VSe2, 2D sheet, +0.8% biaxial strain in its plane / SevenNet-0 (machine-learned potential) (remark: not the ground state) / strain-induced change in total energy: 0.569 meV atom⁻¹ / average in-plane stress (tensile positive): 0.351 N/m
PtPd4CoSi3 (Pm), +4.5% shear strain between [001] and [010] / MACE-MPA-0 (machine-learned potential) / strain-induced change in total energy: 6.340 meV atom⁻¹ / σ_shear: 3.053 GPa
IrCuAl3 (P3m1), -3.6% biaxial strain in the (10-10) plane, other dimensions held / PET-MAD-S 1.6 (machine-learned potential) / strain-induced change in total energy: 44.30 meV atom⁻¹ / average in-plane stress (tensile positive): -14.34 GPa
InGaAlN3 (P3m1), +0.75% biaxial strain in the (11-20) plane / PBE / strain-induced change in total energy: 1.531 meV atom⁻¹ / average in-plane stress (tensile positive): 3.256 GPa
PbSn4Se5 (I4/mmm), +1.2% uniaxial strain along [100] / PET-OMAD-S (machine-learned potential) / strain-induced change in total energy: 0.438 meV atom⁻¹ / uniaxial tensile stress (negative in compression): 0.427 GPa
Cd3F2Br2Cl2 (Fmmm), +1% uniaxial strain along [001], other dimensions held / LDA / strain-induced change in total energy: 0.515 meV atom⁻¹ / uniaxial tensile stress (negative in compression): 0.609 GPa
CdZnSeTe (R3m), -2.4% biaxial strain in the (10-10) plane / LDA / strain-induced change in total energy: 8.522 meV atom⁻¹ / average in-plane stress (tensile positive): -2.103 GPa
3R-AgNiO2, -2.4% uniaxial strain along [11-20] / PET-OMat-S (machine-learned potential) / strain-induced change in total energy: 1.612 meV atom⁻¹ / uniaxial tensile stress (negative in compression): -1.776 GPa